## Au2LaCa (Fm-3m)
r²SCAN results
volume: 25.2 Å³ per atom